When Cu<sub>2</sub>MnSiS<sub>4</sub> [I-42m] is calculated with DFT (r2SCAN), the average on-site force constant of Cu is 66 N/m, the average on-site force constant of Mn is 102 N/m, the average on-site force constant of Si is 278 N/m and the average on-site force constant of S is 171 N/m.
When AgInTe<sub>2</sub> [I-42d] is calculated with r2SCAN+rVV10, the average on-site force constant of Ag is 51 N/m, the average on-site force constant of In is 113 N/m and the average on-site force constant of Te is 109 N/m.